Computed values

[r2SCAN+U] Fe3(P2O7)2 (P21/c): minimum P–O interatomic distance = 1.49 Å, minimum Fe–O interatomic distance = 1.93 Å
[r2SCAN+U+rVV10] AlCl2CrO2 (Pmm2): effective electron mass in the b direction = 1.3 mₑ, electron effective mass along c = 14 mₑ, electron effective mass along a = 24 mₑ